[ωB97M-V//ωB97X-D3(BJ)] the gas-phase dissociative ionization e⁻ + Se(SiMe3)2 → Se(SiMe3)⁺ + SiMe3 + 2 e⁻ (remark: not checked against measurements): thermochemical threshold Eth(0 K) = 12.01 eV
[HSE06 on r²SCAN geometries] amorphous multicomponent oxide with In, Ga and Zn cations in a mole ratio of 4:1:1, O atom (bonded to 3 In and 1 Zn; 2.60 Å from the defect) at interstitial H (charge -1; as H on metal; nearest metals In at 1.8 Å, In at 2.1 Å, Zn at 2.2 Å, Zn at 2.8 Å and Ga at 3.0 Å) (remark: such values missed their lab check; a learned potential made the glass; the structure isn't a minimum in HSE06; usually not the lowest form at this charge): ¹⁷O C_Q = -3.77 MHz
[rev-vdW-DF2] CFCO adsorbate on Cu(111): minimum bond length from adsorbed-species carbon to surface copper = 2.02 angstrom, r(O–C) within the adsorbate = 1.23 angstrom, intra-adsorbate C–C bond length = 1.42 angstrom, r(C–F) within the adsorbate = 1.38 angstrom
[r²SCAN+rVV10] amorphous Al2O3 with 7.2 OH/nm², reaction O-H* + Si(nBu)(OH)3 → O-Si(nBu)(OH)2* + H2O (Si(nBu)(OH)3 = butyltrihydroxysilane), surface cell area 1.11 nm² (remark: one patch of a glass that a learned potential made; the saddle covers only part of the step; the slab has a lower form): lower limit on the imaginary-mode wavenumber at the TS = 308 cm^-1
[r²SCAN+rVV10//rev-vdW-DF2] splitting of CHCC* into co-products CH* and C2* on the (0001) face of cobalt (remark: the same calculation in rev-vdW-DF2 missed its lab check): forward barrier Ea,fwd, referenced to the adsorbed reactant = 1.14 eV
[DD-PBE0 on r²SCAN geometries] an extra Pb atom in amorphous Si3N4, mean over cells' lowest sites (remark: not checked against measurements; a learned potential made the glass; the guest binds to a flaw of the glass in some cells): (0/2+) thermodynamic transition level above the valence band edge = 2.18 eV
[HISS + one-dimensional multiphonon theory with HSE06 coupling] beta-Si3N4 (space group P63/m, No. 176), substitutional phosphorus impurity at the silicon site, net magnetization 0 μB (q = -1), 1 μB (q = -2) (remark: it has rearranged away from the named sites; one charge is never the lowest (negative U); from an extrapolated curve; such values missed their lab check badly, and real capture can be far faster): σn (direct multiphonon, 300 K, q = -1) = 8.2e-21 cm²
[BEEF-vdW on rescaled rev-vdW-DF2 geometries] inward diffusion of C at the Nb(110) surface, 1.6 C atoms/nm², from its most stable site on the surface to that up to 2.15 Å deep: overall barrier height excluding zero-point energy = 1.12 eV
[HSE06 on r²SCAN geometries] a-InGaZnO4 obtained at a quenching rate of 3 K ps⁻¹, O atom (bonded to 1 In and 2 Ga; to 2 In and 2 Ga without the defect; 3.25 Å from the defect) at an O vacancy (charge +2; the missing O was bonded to 1 In, 1 Ga and 2 Zn; nearest metals Zn at 1.8 Å, Zn at 1.8 Å, Ga at 2.7 Å, In at 3.0 Å and Zn at 3.0 Å) (remark: such values missed their lab check; a learned potential made the glass; includes a lasting rearrangement of the glass): ¹⁷O C_Q = -4.69 MHz
[HSE06] interstitial H near the interface of nitrided SiO2 on 4H-SiC(11-20), 5.3 Å into the 4H-SiC from interface 2, bonded to 1 C + 1 Si at charge +1, bonded to 4 Si at charge -1 (remark: one site in one model; its depth differs with its charge; this method missed its lab check; includes rebonding): total mass-weighted displacement, +1/-1 = 3.9 amu^½ Å
[HSE06-D3//r²SCAN+rVV10] Sn(NMe2)4 adsorbed on hydroxylated bixbyite Y2O3(111), with 3.1 bridging OH per nm², molecular adsorbate, areal density 0.52 nm⁻² (remark: not checked against measurements): Ead (negative values indicate attraction to the surface) = -2.40 eV
[r2SCAN] amorphous Ga2O3, O atom (bonded to 3 Ga; 2.67 Å from the defect) at an O vacancy holding one H (charge -1; as H on metal; the missing O was bonded to 3 Ga; nearest metals Ga at 1.5 Å, Ga at 1.7 Å, Ga at 2.2 Å, Ga at 2.9 Å and Ga at 3.4 Å) (remark: not checked against measurements; a learned potential made the glass; metals trap two of the electrons, and in HSE06 such forms are almost never as stable as charge +1; includes a lasting rearrangement of the glass; without the cell's charged background, about 0.2 eV higher per unit of positive charge; with the core hole its sign may differ): initial-state O 1s core-level shift (CLS) from the mean O binding energy in the defect-free film = 0.09 eV, ΔEB(O 1s, initial state) with respect to the same site in the defect-free cell = 0.19 eV
[transition-state theory on r²SCAN+rVV10] (0001)-oriented GaN with an otherwise H-terminated surface and one Al in place of the nearest top atom of the same kind that is not bound to the reacting site, reaction NH2* + H* → NH3(g) (recombinative desorption) at two neighbouring top atoms (Ga-NH2 and Ga-H), H-covered to 0.75 monolayer, 1.05 nm² periodic surface cell (remark: this method missed its lab check on barriers; the products lie above the transition state; the surface rearranged as it relaxed): log10 k (s⁻¹) for barrier crossing from the initial state of the path, 700 °C = 5.4, log10 k (s⁻¹) for barrier crossing from the initial state of the path, 900 °C = 6.9, log10 k (s⁻¹) for barrier crossing from the initial state of the path, 1100 °C = 7.9
[r²SCAN+rVV10//rev-vdW-DF2] cyclo[C(CHCH)CHCHCHCHCH]* + * → cyclo[C(CCH)CHCHCHCHCH]* + H* over Mo(110) (remark: not checked against measurements): reaction energy relative to isolated adsorbed species, without coadsorbate interactions = -0.74 eV
[unimolecular rate theory on CCSD(T)//PBE0-D3(BJ)] gaseous SiF2, at 10 Pa with 100 Pa N2 as the bath gas (remark: the same calculation in ωB97M-V missed its lab check on main-group rates): log10 of an upper bound on the summed rates of all one-step unimolecular decomposition channels in s⁻¹ at 100 °C = -79.0, log10 of an upper bound on the summed rates of all one-step unimolecular decomposition channels in s⁻¹ at 200 °C = -60.2, log10 of an upper bound on the summed rates of all one-step unimolecular decomposition channels in s⁻¹ at 300 °C = -48.0, log10 of an upper bound on the summed rates of all one-step unimolecular decomposition channels in s⁻¹ at 400 °C = -39.5
[rev-vdW-DF2 on r²SCAN+rVV10 geometries] hydrogenated amorphous silicon carbonitride (SiCN:H) with 39% H (modelled as Si36N22C28H54), reaction Si-CH3 + NH3 → Si-NH2 + CH4 of one molecule with one Si-CH3 bond, lowest found in a search over such bonds (remark: the same calculation in r2SCAN+rVV10 missed its lab check on reaction energies; the glass is a bond-switching model): ΔEr (free gas + empty glass → reacted glass + free gaseous byproduct, < 0 if favorable) = -0.94 eV
[r2SCAN] ZrHfO4 (space group P21, No. 4), substitutional gallium impurity at the zirconium site, chemically ordered alloy: nearest-neighbour distance dNN of Ga (neighbour: O), charge +1 = 1.88 angstrom, Ga off-site displacement, q = +1 = 0.38 angstrom
[PBEsol] anatase-type TiO2 with Ti-site co-doping by 1 La and 1 V per 8 formula units, most stable arrangement identified, P1 cell fully relaxed at 0 GPa, ideal anatase axis convention with a ≤ b (remark: not checked against measurements; functionals give different space groups; includes local shifts around the defects): average polar shift of Ti in the a direction = 0.062 angstrom, average polar shift of Ti in the b direction = 0.005 angstrom, mean polar displacement Δ_Ti along c = 0.056 angstrom
[RPBE + transition-state theory with a kT/h prefactor] N dangling bond (backed by three Ga) near the interface of SiO2 on the polar faces of GaN, 0.8 Å into the GaN from interface 2, the N face, (000-1), of GaN against SiO2, total charge 0, reaction: N• + H2 → N-H + H (remark: one path at one site in one model; a higher saddle may be missing; not checked against measurements): common logarithm of the forward rate coefficient in s⁻¹, with zero-point correction, at 125 °C = 0.9, common logarithm of the forward rate coefficient in s⁻¹, with zero-point correction, at 400 °C = 6.0, log10 of the ZPE-corrected reverse rate constant in s⁻¹ at 125 °C = -1.1, log10 of the ZPE-corrected reverse rate constant in s⁻¹ at 400 °C = 4.9
[rev-vdW-DF2] Rh(acac)(cod) adsorbed on Rh(111) precovered with 2.5 CH3 per nm², 1.57 nm² cell, acac: acetylacetonate, cod: 1,5-cyclooctadiene (remark: the layer rearranges into a higher form than its reference, and a lower one may exist; the search may have missed a lower arrangement of the layer): nearest-neighbour distance from adsorbate Rh to surface Rh = 3.03 angstrom, minimum bond length from adsorbed-species carbon to surface rhodium = 2.15 angstrom, minimum bond length from adsorbed-species oxygen to surface rhodium = 2.09 angstrom, longest C–C bond in the adsorbed species = 1.54 angstrom, r_max(Rh–O), adsorbate-internal bonds = 2.12 angstrom, r_max(C–O), adsorbate-internal bonds = 1.39 angstrom
[r²SCAN+rVV10//rev-vdW-DF2] Al(CH3CH(CH2)CH3)3 adsorbed on Al/Ni-terminated NiAl(110) precovered with 12.2 Al per nm², supercell area of 1.64 nm² (remark: the same calculation in rev-vdW-DF2 missed its lab check on clean surfaces; an adsorbed state may be short-lived): ΔΔE_ads vs. clean surface (positive = weaker binding) = 0.12 eV
[ωB97X-D3(BJ)] gaseous MoF4Cl2⁻, doublet, anion of: dichlorotetrafluoromolybdenum: shortest center-to-ligand Mo-F distance = 1.839 angstrom, longest Mo–F distance from the central atom to a ligand = 1.892 angstrom, Mo–Cl distance (center to ligand) = 2.349 angstrom, Cl–Mo–Cl angle = 180 degrees, bond angle ∠(Cl–Mo–F) = 90 degrees, smallest F–Mo–F bond angle = 90 degrees
[PBEsol] polar orthorhombic (Pca21) Hf0.5Zr0.5O2 with Sc on 6.25% of the cation sites and compensating vacancies on 1.56% of the O sites, (111) film at -1% biaxial strain, one quasi-random Hf15Zr15Sc2O63 cell, uniform polarization reversal with oxygen crossing the cation planes, through Pbcm (remark: not checked against measurements): ferroelectric switching barrier = 146.4 meV per formula unit, energy of the switched state relative to the initial state, with the dopant sites unchanged = 5.5 meV per formula unit, Psp (half the switching charge along c) = 65.8 μC/cm2
[r²SCAN+rVV10] layered hexagonal (held flat) AlN with Sr on 4.17% of the cation sites and Sn on 4.17% of the cation sites, stress-free, one quasi-random Al44Sr2Sn2N48 cell: effective coordination of Al atoms = 4.5, mean Al bond length = 1.951 angstrom, effective coordination of Sr atoms = 5.0, mean Sr bond length = 2.305 angstrom, effective coordination of Sn atoms = 4.8, mean Sn bond length = 2.091 angstrom
[LAK on r²SCAN geometries] amorphous In-Ga-Zn oxide (In:Ga:Zn = 5:1:6), H atom (of a hydroxyl; nearest O at 0.973 and 2.27 Å; its O has Zn at 2.10 Å (which has 4 O), In at 2.25 Å (6 O), In at 2.32 Å (6 O)) at interstitial H (charge +1; as a hydroxyl; nearest metals Zn at 2.3 Å, Zn at 2.5 Å, In at 2.5 Å, In at 2.7 Å and In at 2.9 Å) (remark: such values missed their lab check, which had only other elements; a learned potential made the glass): quadrupolar coupling C_Q(²H) = 0.276 MHz, asymmetry parameter η of the electric field gradient tensor = 0.04
[r²SCAN+rVV10] stack of α-In2Se3-type Ga2Se3 (fourfold side up), α-In2Se3-type Ga2Se3 (fourfold side down) and α-In2Se3-type Ga2Se3 (fourfold side down) (bottom to top) in AcBbA BcCaB CaAbC stacking, stacking listed bottom to top, anions in uppercase (remark: not checked against measurements; rough, as the gap is nearly or fully closed): calculated band gap = 0.12 eV
[r²SCAN+rVV10] ferroelectric orthorhombic (Pca2_1) Hf0.25Zr0.75O2 with 6.25% uncompensated oxygen vacancies (per O site), 0 GPa, Zr24Hf8O60 quasirandom supercell, single configuration: volumetric mass density = 7.096 g/cm^3, effective polar phonon frequency ω_eff = 316 cm^-1
[ωB97M-V/SMD//B3LYP-D4] second intermediate for Si-N bond breaking in silicon nitride wet etching (cluster model SiF3-N(SiH3)2, aqueous, H2O attack assisted by HF), 3 further explicit waters, etchant at 1 mol/L, associative path; at this point: adduct: Si(central)–N(leaving) Wiberg index = 0.46, IAO charge on the central Si atom = 2.05 e, IAO charge q(N) of the leaving atom = -1.12 e
[PBE0-D3(BJ)/SMD//B3LYP-D4 with no outer waters] aqueous conversion of [Sn(OH)(H2O)3]⁺ (distorted seesaw, singlet) to [Sn(OH)(H2O)2]⁺ (trigonal pyramidal, singlet), water in the balanced reaction taken as liquid (remark: not checked against measurements): standard free energy change ΔG° at 25 °C = -0.2 kJ mol⁻¹
[r²SCAN ΔSCF on HSE06 geometries] amorphous Al2O3 on an amorphous SiO2 substrate, O atom (bonded to 1 Si at 1.69 Å and 2 Al at 1.76 to 1.91 Å; 2.5 Å from the defect's centre; 1.0 Å into the amorphous Al2O3 from the interface) at an O vacancy with added H (charge +1; 0.3 Å into the amorphous Al2O3 from the interface) in a stack (remark: atoms' shifts narrowly missed their lab check; one small model of the interface; includes a wider rearrangement of the stack): ΔBE(O 1s) vs. the interior mean of defect-free amorphous Al2O3 = 1.61 eV
[RPBE on rescaled rev-vdW-DF2 geometries] Sn_Si in RhSi(011) (MnP type, Si termination, depth 4.2 Å), b < a < c setting (remark: the same calculation in rev-vdW-DF2 missed its lab check on pure metals): E_sub (Sn replacing Si, solid α-Sn and solid Si references) = 1.64 eV
[rev-vdW-DF2] an adlayer of N(CH3)3 on Al/Co-terminated CoAl(110), 0.91 nm² cell: φ (coverage 1.1 nm⁻²) = 3.80 eV, mean Bader charge per adsorbate at 1.1 per nm² = -0.10 e, φ (coverage 2.2 nm⁻²) = 3.15 eV, mean Bader charge per adsorbate at 2.2 per nm² = -0.06 e